## Co$_{2}$HfSiGe (I4mm, #107), 1 + 1 superlattice
LAK results
density of states within about 0.4 eV of the Fermi level: 0.461 states/eV per atom

## ordered NbTaAl$_{0.5}$Ga$_{0.5}$ (P$\bar{6}$m2, #187), 1 + 1 superlattice
HSE06 hybrid DFT results
calculated band gap: 0.00 eV